DFT results

MoTlOCl4 (C2), +1.5% biaxial strain in the (100) plane; r2SCAN+rVV10; lattice constant a: 11.69 Å; lattice constant b: 4.103 Å; lattice constant c: 7.442 Å; density: 4.555 g/cm³; mean distance to the nearest neighbour: 2.288 Å; shortest distance from O to its first shell of neighbours: 1.684 Å
NbVW (Imma); r2SCAN; lattice constant a: 5.125 Å; lattice constant b: 5.213 Å; lattice constant c: 7.295 Å; density: 11.17 g/cm³; mean distance to the nearest neighbour: 2.720 Å
ordered Hf0.5Zr0.25Ti0.25SSe (C2/m); r2SCAN+D3(BJ); lattice constant a: 12.05 Å; lattice constant b: 7.296 Å; lattice constant c: 8.637 Å; density: 5.622 g/cm³; mean distance to the nearest neighbour: 2.532 Å; β of the conventional cell: 133.0 °
HfSnSe2Te2 (C2/m), -1% biaxial strain in the (100) plane; rVV10; lattice constant a: 14.60 Å; lattice constant b: 3.891 Å; lattice constant c: 7.235 Å; density: 6.609 g/cm³; mean distance to the nearest neighbour: 2.831 Å; shortest distance from Sn to its first shell of neighbours: 2.902 Å